OH-terminated amorphous SiO2 (4.1 OH nm⁻²), tetrakis(dimethylamido)hafnium adsorbed on a full inhibitor layer of dichlorodimethylsilane (bound by SiMe2Cl2 + H* → SiC2H6Cl* + HCl; 2.8 per nm²), less one molecule per cell,, 1.45 nm² supercell by HSE06-D3(BJ)//r2SCAN+rVV10 (remark: not checked against measurements; one patch of a glass that a learned potential made; the slab has a lower form) → adsorption energy for molecular (undissociated) adsorption, negative if favorable -0.91 eV
pristine W(110), Mo(CO)6 adsorbed on a full inhibitor layer of 2,2,6,6-tetramethyl-3,5-heptanedione (enol) (bound by Hthd → C11H19O2* + ½ H2; 1.3 per nm²), 1.48 nm² supercell by r2SCAN+rVV10 (remark: not checked against measurements; it binds more strongly between the inhibitors; its electronic state is in doubt) → adsorption energy for molecular (undissociated) adsorption, negative if favorable -0.53 eV
a-Si3N4 slab terminated by NH2 (4.3 nm⁻²) and NH (4.3 nm⁻²), bis(ethylbenzene)molybdenum adsorbed on a full inhibitor layer of acetic acid (bound by AcOH + NH2* → C2H3O2* + NH3; 4.3 per nm²), less one molecule per cell,, 1.16 nm² supercell by optB88-vdW//r2SCAN+rVV10 (remark: not checked against measurements; one patch of a glass that a learned potential made; the slab has a lower form) → adsorption energy for molecular (undissociated) adsorption, negative if favorable -1.34 eV
pristine Ru(0001), bis(ethylcyclopentadienyl)ruthenium adsorbed on a full inhibitor layer of thiophene (bound by thiophene → C4H4S*; 2.5 per nm²), 1.57 nm² supercell by r2SCAN+rVV10 (remark: not checked against measurements) → adsorption energy for molecular (undissociated) adsorption, negative if favorable -1.03 eV
pristine Mo(110), Mo(C6H6)2 adsorbed on a full inhibitor layer of bis(dimethylamino)dimethylsilane (bound by SiMe2(NMe2)2 → SiC6H17N2* + ½ H2; 2.0 per nm²), less one molecule per cell,, 1.54 nm² supercell by optB88-vdW//r2SCAN+rVV10 (remark: not checked against measurements; a structure isn't fully relaxed; its electronic state is in doubt; the inhibitors move aside, over an unknown barrier) → adsorption energy for molecular (undissociated) adsorption, negative if favorable -2.42 eV
OH-terminated amorphous Al2O3 (7.2 OH nm⁻²), MoF6 adsorbed on a full inhibitor layer of butylphosphonic acid (bound by BuPO3H2 + OH* → PC4H10O3* + H2O; 5.4 per nm²), 1.11 nm² supercell by r2SCAN+rVV10 (remark: not checked against measurements; one patch of a glass that a learned potential made; the reference layer relaxed to a lower form; the slab has a lower form) → adsorption energy for molecular (undissociated) adsorption, negative if favorable -0.39 eV